SCAN+rVV10 run on NbTa6W2 (Immm) finished: density of states within about 0.4 eV of the Fermi level = 1.055 states/eV per atom
GGA-PBEsol run on monoclinic La3LuCo2Sn5 (#8) finished: density of states within about 0.4 eV of the Fermi level = 0.780 states/eV per atom, energy of mixing from Lu4Co2Sn5 and La4Co2Sn5 in the C2/m structure = 18.73 meV/atom
DFT-LDA run on monoclinic HfTe4 (#15) finished: density of states within about 0.4 eV of the Fermi level = 0.274 states/eV per atom
GGA-PBEsol run on trigonal W3CrCN3 (#156), Cr_W[0] defect (site 2 of 3), supercell size: 32 atoms finished: density of states within about 0.4 eV of the Fermi level = 0.528 states/eV per atom